Calculated properties

La₃RuAl (#69) by PET-OMat-S (machine-learned potential) => heat of formation -0.3 eV/atom